With DD-RSH-CAM, we obtain for In2AlTeSe2 [Cm] a calculated band gap of 1.77 eV.
With SCAN0, we obtain for Cl6In2Zr [P-31m, no. 162] (pressurized to 3 GPa) a calculated band gap of 3.15 eV.
Calculations on GeI3 [R-3, no. 148] (under biaxial strain of +3% in the (10-10) plane, other dimensions fixed) with r2SCAN+D3(BJ) yield a calculated band gap of 2.17 eV.
With r2SCAN+rVV10, we obtain for Cs3O2Rb [P-4m2, no. 115] a calculated band gap of 1.91 eV.
Calculations on Zr2S3Se [Fmm2] (at 8 GPa) with r2SCAN+D3(BJ) yield a calculated band gap of 0.00 eV.
With hybrid DFT (HSE06), we obtain for AsAu2Cs [Cmcm, no. 63] a calculated band gap of 1.58 eV.
With PBE0, we obtain for Ag3O4P [P-43n, no. 218] (biaxial ε_∥ = +0.75%, (001) plane) a calculated band gap of 2.50 eV.
With DFT (r2SCAN), we obtain for NbS [P-6m2, no. 187] (+0.75% [1-100] uniaxial strain) a calculated band gap of 0.00 eV.
With DFT-PBEsol, we obtain for NbO6Ti2 [P42/mnm, no. 136] a calculated band gap of 0.00 eV.
With DFT (r2SCAN), we obtain for CaO8Rb2Se2 [R-3m, no. 166] a calculated band gap of 4.57 eV.
With rSCAN, we obtain for Ca2N3P [Cmce, no. 64] a calculated band gap of 3.06 eV.
With DFT (r2SCAN), we obtain for LuScNi2Ga4 [Amm2] a calculated band gap of 0.00 eV.
With DD-RSH-CAM, we obtain for C8H10ClN3O [P-1, no. 2] (pressurized to 0.5 GPa) a calculated band gap of 5.22 eV.
With hybrid DFT (HSE06), we obtain for double perovskite AlO6Sr2Ta a calculated band gap of 4.80 eV.
With hybrid DFT (HSE06), we obtain for MgCd2F6 [P-31m] a calculated band gap of 5.80 eV.
With HISS, we obtain for NbCo6Ag5 [Cmmm] a calculated band gap of 0.00 eV.